First-principles data

rev-vdW-DF2 gives N adatoms on Al/Cu-terminated η2-CuAl(001), axes b < c < a (periodic surface cell of 1.23 square nanometres) (remark: the surface itself rearranges; at best metastable in rev-vdW-DF2; may be far too high, as forms that rebuild the surface were set aside) a surface work function at 10.6 adsorbates/nm² of 4.21 eV and an average QTAIM (Bader) charge per adsorbate at 10.6 nm⁻² of -2.01 e.
rev-vdW-DF2//r2SCAN+rVV10 predicts that initially bare Cu(100), after adsorbing 7.9 F per nm² (1.01 nm² cell) (remark: r2SCAN+rVV10 missed its lab check on level shifts) has an electron work function of 6.88 eV and a change in work function from the unmodified surface of 2.12 eV.
r2SCAN predicts that a free-standing 3.02 nm thick (111) film of ScAl in Pm-3m (31 atomic layers, both faces Al-terminated) (remark: this method missed its lab check on elements' work functions) has a Φ of 4.60 eV.
PBEsol on rescaled r2SCAN geometries gives a freestanding 3.08 nm (111) film of Rh in Fm-3m, cubic (14 atomic layers thick, top surface covered by an ordered oxygen overlayer at 8 atoms nm⁻²) (remark: this method missed its lab check on elements' work functions) a WF (avg. of top and bottom faces) of 5.67 eV.
r2SCAN+rVV10 predicts that bare Ir(100) following oxygen adsorption, 27.2 × 10¹⁴ cm⁻² O added (in-plane supercell area: 1.18 nm2) (remark: a rebuilt layer, which a real surface needn't reach; this method missed its lab check on level shifts) has an electron work function of 5.75 eV and a change in work function from the unmodified surface of 0.02 eV.
PBEsol on rescaled r2SCAN geometries gives a freestanding 1.9 nm (10-11) film of Re in P63/mmc, hexagonal (18 atomic layers, Re termination top and bottom, bulk-truncated d12 = 0.35 Å) (remark: this method missed its lab check on elements' work functions) a Φ of 5.05 eV.
r2SCAN+rVV10 predicts that bare Ru(10-10) following iodine adsorption, 2.2 × 10¹⁴ cm⁻² I added (in-plane supercell area: 0.92 nm2) (remark: r2SCAN+rVV10's magnetism here may be an artefact; this method missed its lab check on level shifts) has an electron work function of 4.82 eV and a change in work function from the unmodified surface of -0.04 eV.
r2SCAN gives a freestanding 1.19 nm (101) film of MoSi2 in I4/mmm, tetragonal (12 atomic layers thick, terminated on each side by Si 0.99 Å above the next Mo plane before relaxation, ordered top-side O adsorption at 7.4×10¹⁴ atoms/cm²) (remark: this method missed its lab check on elements' work functions) a WF (avg. of top and bottom faces) of 5.81 eV.